* vacuum-separated ZrO2 (111) slab containing 6 cation planes and constructed from the non-centrosymmetric orthorhombic structure (space group Pca2_1), P along [001], 1×2 supercell, 2 each of OH⁻ on the (+) polar surface and H⁺ on the (−) polar surface, Zr-site doping with 2 Al plus 1 O vacancy per 92 Å² supercell, Al in cation layer 1 counted from the (−) surface: PBEsol on r2SCAN+rVV10 geometries (remark: the same calculation in r2SCAN+rVV10 missed its lab check; includes a lasting rearrangement of the host) E(Al in the given layer) − E(Al at the film center) -1.015 eV per Al
* vacuum-separated HfO2 (111) slab containing 6 cation planes and constructed from the non-centrosymmetric orthorhombic structure (space group Pca2_1), polar axis c, with 1 × (OH⁻ added on the positive face and H⁺ added on the negative face), doped with 1 Al for Hf and 1 interstitial H per 45 Å² cell, dopants in the outermost cation layer at the polarization's positive face: one-shot HSE06 on r2SCAN+rVV10 orbitals and geometries (remark: the same calculation in r2SCAN+rVV10 missed its lab check) E(Al in the given layer) − E(Al at the film center) -1.502 eV per Al
* unsupported (10-10) nanosheet of 6 cation layers taken from the wurtzite polymorph of GaN (P6_3mc), 1 Al_Ga in a bare 2×1 cell of 33 Å², dopants in the first subsurface cation layer: PBEsol on r2SCAN+rVV10 geometries (remark: the same calculation in r2SCAN+rVV10 missed its lab check) E(Al in the given layer) − E(Al at the film center) 0.004 eV per Al